Simulation summary

B2 SrO (under 20 GPa) was studied in TASK, where its hole effective mass (harmonic mean over directions) equals 0.721 mₑ.
Nb8Ti [I4/mmm] (-3.6% biaxial strain in the (100) plane, other dimensions held) was studied in hybrid DFT (HSE06), where its electronic DOS in a window of about ±0.2 eV centered on the Fermi energy equals 1.103 states/eV per atom, its E$_{strain}$ equals 60.33 meV per atom and its ⟨σ$_{∥}$⟩ (tension positive) equals -16.41 GPa.
Within DFT (PBEsol), Ag5Au3 [P2/m] is found to have a Debye temperature derived from elastic moduli of 207.5 K.
Within DFT (r2SCAN), monoclinic InAu$_{2}$Sb [P2$_{1}$/m, No. 11] is found to have a cell parameter a of 6.151 Å, a length of lattice vector b of 3.833 Å, a cell parameter along the c axis of 7.779 Å, a crystallographic density D$_{x}$ of 11.90 g/cm³, an average nearest-neighbor distance of 2.808 Å and a conventional-cell β of 106.3 deg.
Within r2SCAN-L, tetragonal FePt$_{6}$Ni [P4/mmm, No. 123] (remark: doubtful) is found to have a spin polarisation near the Fermi level of -22.43 %.
Within GLLB-SC, orthorhombic HfSi$_{2}$O$_{6}$ [C222, No. 21] is found to have a calculated direct band gap of 9.445 eV.
tetragonal Sc$_{2}$ZrTiCo$_{4}$ [P4/mmm, No. 123] (+2.4% equibiaxial strain in (100)) was studied in MACE-MPA-0 (machine-learned potential), where its volume per atom equals 15.2 Å^3/atom.
stannite-type CuMn$_{2}$InSe$_{4}$ [I$\bar{4}$2m, No. 121] ([110] axis strained by +1%, remaining dimensions unchanged) was studied in vdW-DF-C09, where its largest atomic spin magnetic moment equals 4.449 Bohr magnetons.
Within DFT (r2SCAN), orthorhombic Y$_{5}$As$_{4}$Te [Immm, No. 71] is found to have an electronic DOS in a window of about ±0.2 eV centered on the Fermi energy of 0.185 states/eV per atom.
tetragonal MoNi$_{9}$Sb$_{2}$ [P4/mmm, No. 123] was studied in MACE-MPA-0 (machine-learned potential), where its B$_{0}$ equals 169 GPa.
Within DFT (PBEsol), rhombohedral CrCo$_{3}$S$_{6}$ [R$\bar{3}$, No. 148] is found to have a net magnetic moment μ of 0.07 Bohr magnetons per atom.
Cr2CdC [R3m] (on the lattice of Cr2AlC) was studied in DFT (r2SCAN), where its electronic DOS in a window of about ±0.2 eV centered on the Fermi energy equals 0.915 states/eV per atom, its mean Fermi velocity ⟨v$_{F}$⟩ equals 2.364 10⁵ m/s, its Voigt–Reuss–Hill shear modulus equals 143.5 GPa, its Hill-averaged Young's modulus equals 369.1 GPa, its elastic constant C$_{11}$ equals 479.8 GPa and its elastic constant C$_{12}$ equals 165.9 GPa.
hexagonal FePdS$_{2}$ [P$\bar{6}$m2, No. 187] (under 16 GPa) was studied in DFT (PBEsol) (remark: doubtful), where its electronic DOS in a window of about ±0.2 eV centered on the Fermi energy equals 0.837 states/eV per atom, its spin polarisation near the Fermi level equals -19.52 %, its largest atomic spin magnetic moment equals 0.517 Bohr magnetons, its MCA energy (positive for easy-axis anisotropy) equals 0.003 meV per atom, its K$_{u}$ equals 0.031 MJ/m³ and its orbital moment m$_{orb}$ of the most strongly magnetic element equals 0.022 Bohr magnetons.
Within DFT (PBEsol), FeCo4Ni8 [C2/m] is found to have a min. Fe–1NN distance of 2.450 Å and a longest Fe–neighbour distance in the first coordination sphere of 2.461 Å.
GdSnO [P4/nmm] was studied in DFT (PBEsol), where its volume per atom equals 20.2 Å^3/atom.
Within DFT (r2SCAN), monoclinic Ti$_{8}$MnWCo$_{2}$ [C2/m, No. 12] is found to have a cell parameter a of 8.614 Å, a length of lattice vector b of 8.637 Å, a cell parameter along the c axis of 5.213 Å, a crystallographic density D$_{x}$ of 6.942 g/cm³, an average nearest-neighbor distance of 2.570 Å and a conventional-cell β of 114.2 deg.